Simulation summary

Crystal, Symmetry, System, Theory, Remark, Result
C1 Hf2, Fd-3m, "(001) face, 13.8 Å film", DFT-r2SCAN, -, N(E) within ~0.2 eV of EF 0.417 states/eV per atom
La3 Mn2 N5, Immm, "(100) face, 7.2 Å film", DFT-r2SCAN, not the ground state, net spin moment 0.6 Bohr magnetons per atom
TaMo, P4/nmm, -, r2SCAN+SOC, -, N(E) within ~0.2 eV of EF 0.658 states/eV per atom
ilmenite cadmium metastannate, -, -, CAM-B3LYP, -, volume per atom 13 Å³/atom
Sn1 Ti2, P6_3/mmc, "Al replacing Sn (Al_Sn), 1 in 12", rMS-RPBEl, "doubtful: the average over energy may be far from the value at the Fermi level itself, and can even change the other way", N(E) within ~0.4 eV of EF 0.858 states/eV per atom
ilmenite-type zinc metastannate, -, "(10-11) face, 4.4 Å film", HISS, doubtful: it includes the strain energy of another functional's geometry, surface energy per unit area 1.8 J m⁻²
In3 N1 P2, Cm, "C replacing N (C_N) (site 2 of 2), 1 in 6", DFT-PBEsol, doubtful: it includes the strain energy of another functional's geometry, ΔE_sub 2.6 eV
Pd1 Se3 Sn1, P2_1/m, "two-dimensional (2D) nanosheet, 2 layers", rVV10, "doubtful: the k-mesh, or the interpolation on it, may be too coarse", N(E) within ~0.2 eV of EF 0.381 states/eV per atom
B2 Ge1 Nb4 Sn1, P-6m2, -, PET-OMat-S (machine-learned potential), -, E_f -0.5 eV/atom
Cu1 Mo1 Ti6, I4/mmm, "(100) face, 6.4 Å film", DFT-HSE06, -, N(E) within ~0.2 eV of EF 0.714 states/eV per atom
In2 Mg9 Sn1, P4/mmm, -, DFT-r2SCAN, -, N(E) within ~0.4 eV of EF 0.377 states/eV per atom
Al3 Co1 Hf3 Ni2, P-62m, -, SevenNet-0 (machine-learned potential), -, E_f -0.6 eV/atom